DFT results

Formula & System & Method & Remark & Result \\
\hline
Si/Ti-terminated TiSi(210) with one outermost Si atom replaced by Al & axes b < c < a & rev-vdW-DF2 & this method missed its lab check on pure metals & substitution energy (Al taken from solid Al, Si returned to solid Si) 1.03 eV; segregation energy (from the like site 5.0 Å deep, negative if this site is favored) 0.10 eV \\
adsorbate-free monoclinic WO3(001) surface & ordered monolayer of the thiol C18H38S (R-SH → RS* + H*, R = octadecyl, H* on a surface anion), molecules packed at 3.69 per nm², 2 to a cell & BEEF-vdW on rev-vdW-DF2 geometries & this kind of calculation missed its lab check; such changes were mostly too negative; protons moved, so the layer isn't quite the equation's product & change in work function on coating (the step in the vacuum level, with no band bending) -1.83 eV \\
clean Si(111)-2x2, adatom model & reaction GeH4(g) → GeH3* + H* (dissociative adsorption; GeH3 goes to the Si adatom and H to the Si rest atom) at an adatom and the nearest rest atom (bare Si and bare Si), slab model with a 1.54 nm² lateral cell & transition-state theory on HSE06-D3(BJ)//r2SCAN+rVV10 & r2SCAN+rVV10 missed its lab check on barriers & log10 of the rate of crossing the barrier in s⁻¹ (from the gas at 1 Torr, per free site, 400 °C) 0.0; log10 of the rate of crossing the barrier in s⁻¹ (from the gas at 1 Torr, per free site, 600 °C) 1.0; log10 of the rate of crossing the barrier in s⁻¹ (from the gas at 1 Torr, per free site, 800 °C) 1.6; log10 of the rate of crossing the barrier in s⁻¹ (from the gas at 1 Torr, per free site, 1000 °C) 2.1; log10 of the rate constant of crossing the barrier in s⁻¹ (from the adsorbed state, 400 °C) 5.7; log10 of the rate constant of crossing the barrier in s⁻¹ (from the adsorbed state, 600 °C) 7.1 \\
Al(CH3CH(CH2)CH3)2I adsorbed on the Al-terminated Al3Ta(110) surface & - & optB88-vdW//rev-vdW-DF2 & the same calculation in rev-vdW-DF2 missed its lab check; some starts fell apart, so it may be short-lived & adsorption energy (negative if bound) -1.72 eV; formation energy (against Al(s), CH4(g), HI(g) and H2(g)) 2.16 eV \\
cubic diamond (C) & substitutional Sc & HSE06 hybrid DFT & not checked against measurements & zero phonon line (electron capture at charge 0) 3.29 eV; relaxation energy (electron capture at charge 0) 0.33 eV; mean phonon energy (electron capture at charge 0) 82 meV; classical barrier to nonradiative capture (electron capture at charge 0) 6.63 eV; emission peak if radiative (electron capture at charge 0) 2.96 eV; emission width at 300 K (electron capture at charge 0) 0.40 eV \\
CH2NH(ads) → CH2(ads) + NH(ads) on NbSi2(10-12) with Si termination & - & RPBE//rev-vdW-DF2 & not checked against measurements; the surface itself rearranges & reaction energy (each species adsorbed separately) -0.92 eV \\
acac* → CH3C(O)CC(CH3)O* + H* reaction on aluminum/nickel-terminated NiAl(110) & acac: acetylacetonate & harmonic transition-state theory on RPBE//rev-vdW-DF2 & - & log10 of the forward rate constant in s⁻¹ (200 °C) 4.4; log10 of the forward rate constant in s⁻¹ (300 °C) 5.8; log10 of the forward rate constant in s⁻¹ (400 °C) 6.7; log10 of the backward rate constant in s⁻¹ (300 °C, per site at unit coverages) 7.5 \\
bare (111)-oriented rhodium surface & C atom (bonded to 2 H, O and C) of intact adsorbed EtOH, surface coverage 1.01 nm⁻² & r2SCAN ΔSCF on r2SCAN+rVV10 geometries & - & core-level C 1s binding energy (from the Fermi level, calibrated to one measured line) 286.22 eV \\
gas-phase ion-pair formation e⁻ + RuMeCl3 → RuMeCl2⁺ + Cl⁻ + e⁻ & - & CCSD(T)//ωB97X-D3(BJ) & not checked against measurements; some of this molecule's thresholds have a large triples correction; a ground state's spin is unsure & thermochemical threshold energy at 0 K 8.16 eV \\
interstitial C atom close to the interface between SiO2 and 4H-SiC(11-20) & 0.9 Å into the amorphous SiO2 from interface 1, bonded to 1 C + 1 O at charge +2, bonded to 1 O at charge -2 & HISS & one site in one model; one charge is only metastable; includes a wider rearrangement of the stack; the defect moves or rebonds away from this site; not converged with the cell's size; its depth differs with its charge; the same calculation in HSE06 missed its lab check & transition level above valence band of 4H-SiC (0/-1) 4.24 eV \\
Te-doped Si3Ge (P-4m2, 2.08% of Si sites substituted, 7.5×10²⁰ cm⁻³) & ordered alloy, periodic array of neutral dopants, site beside 2 Si and 2 Ge, at the undoped r2SCAN lattice, site symmetry mm2, no spin-orbit coupling & LAK on r2SCAN geometries & not checked against measurements; another form is close in energy, and other methods may prefer it & energy of the conduction valley at 0.33 of the way from Γ to Z relative to the band edge (undoped host) 0.156 eV; change on doping in the energy of the conduction valley at 0.33 of the way from Γ to Z relative to the band edge -0.099 eV \\
Ge0.875Sn0.125(001) 2×1 surface with spectator H adatoms away from the reaction site, its in-plane lattice fixed to that of Ge (−1.9% strain) & reaction Ge2H6(g) → GeH3* + GeH3* (dissociative adsorption) at the two atoms of one dimer (bare Ge and bare Ge), slab model with a 2.56 nm² lateral cell & rev-vdW-DF2//r2SCAN+rVV10 & r2SCAN+rVV10 missed its lab check on barriers; one random arrangement of the alloy & activation barrier (from the adsorbed state) 0.59 eV; transition-state energy (relative to the separated reactants) 0.13 eV; reverse barrier 1.74 eV; overall barrier (largest rise from any state to a later one) 0.59 eV \\